{"compound": "PbCdTe2", "space_group": "R-3m", "system": "+1.5% biaxial strain in the (0001) plane", "method": "DFT-LDA", "remark": "doubtful", "electronic density of states near the Fermi level (within about 0.2 eV) [states/eV per atom]": 0.137}
{"compound": "Al2NiTa", "space_group": "I4/mmm, tetragonal", "system": "at 6 gigapascals", "method": "DFT (r2SCAN)", "electronic density of states near the Fermi level (within about 0.2 eV) [states/eV per atom]": 0.715, "average electron speed at the Fermi level [10⁵ m/s]": 2.950}
{"compound": "Al2Sc", "space_group": "Fd-3m, cubic", "system": "at the lattice parameters of ErAl2", "method": "DFT (PBEsol)", "remark": "doubtful", "electronic density of states near the Fermi level (within about 0.2 eV) [states/eV per atom]": 0.638}
{"compound": "PbTaCSn", "space_group": "R3m, rhombohedral", "method": "rVV10", "electronic density of states near the Fermi level (within about 0.2 eV) [states/eV per atom]": 0.484, "average electron speed at the Fermi level [10⁵ m/s]": 6.416}
{"compound": "RuO2", "space_group": "I4_1/amd, tetragonal", "method": "DFT (PBEsol)", "electronic density of states near the Fermi level (within about 0.2 eV) [states/eV per atom]": 0.678}
{"compound": "VSe", "space_group": "P6_3/mmc, hexagonal", "method": "DFT (PBE)", "remark": "not the ground state", "electronic density of states near the Fermi level (within about 0.2 eV) [states/eV per atom]": 0.749, "average electron speed at the Fermi level [10⁵ m/s]": 2.687, "spin polarisation in the vicinity of the Fermi level [%]": 50.79, "largest local spin magnetic moment μ_spin [μ_B]": 2.013, "polarization-averaged intraband plasma energy [eV]": 3.275, "ab-plane unscreened plasma frequency [eV]": 2.117}
{"compound": "Mo3HfN4", "space_group": "Cmmm, orthorhombic", "method": "DFT (PBEsol)", "electronic density of states near the Fermi level (within about 0.2 eV) [states/eV per atom]": 0.676}
{"compound": "WNbO4", "space_group": "I-4m2, tetragonal", "method": "rev-vdW-DF2", "electronic density of states near the Fermi level (within about 0.2 eV) [states/eV per atom]": 0.241}
{"compound": "SrAg2Al2", "space_group": "I4/mmm", "system": "on the lattice of SrAg2Sn2", "method": "DFT (r2SCAN)", "electronic density of states near the Fermi level (within about 0.2 eV) [states/eV per atom]": 0.530}
{"compound": "Si", "space_group": "Pm-3m", "system": "+1% biaxial strain in the (111) plane", "method": "DFT-LDA", "electronic density of states near the Fermi level (within about 0.2 eV) [states/eV per atom]": 0.435, "average electron speed at the Fermi level [10⁵ m/s]": 12.93, "E_strain [meV/atom]": 1.391, "direction-averaged in-plane stress σ_ip (positive for tension) [GPa]": 1.188}
{"compound": "MnFeNi6", "space_group": "P4/mmm", "system": "+1.5% biaxial strain in the (001) plane", "method": "DFT-LDA", "electronic density of states near the Fermi level (within about 0.2 eV) [states/eV per atom]": 0.870, "spin polarisation in the vicinity of the Fermi level [%]": -27.68, "largest local spin magnetic moment μ_spin [μ_B]": 3.136}
{"compound": "WTa", "space_group": "Cmmm, orthorhombic", "method": "RPBE", "electronic density of states near the Fermi level (within about 0.2 eV) [states/eV per atom]": 0.767, "average electron speed at the Fermi level [10⁵ m/s]": 6.244}
{"compound": "WTi", "space_group": "Pm-3m, cubic", "method": "LDA (VWN)", "electronic density of states near the Fermi level (within about 0.2 eV) [states/eV per atom]": 1.692, "average electron speed at the Fermi level [10⁵ m/s]": 4.433}
{"compound": "fluorite-type In2Au", "system": "-0.5% (001) biaxial strain", "method": "rSCAN", "electronic density of states near the Fermi level (within about 0.2 eV) [states/eV per atom]": 0.325, "average electron speed at the Fermi level [10⁵ m/s]": 12.11}
{"compound": "NbHf3N4", "space_group": "Pm-3m, cubic", "method": "DFT (PBE)", "electronic density of states near the Fermi level (within about 0.2 eV) [states/eV per atom]": 0.399}
{"compound": "W3GeSi5", "space_group": "Cm, monoclinic", "method": "DFT (r2SCAN)", "electronic density of states near the Fermi level (within about 0.2 eV) [states/eV per atom]": 0.077}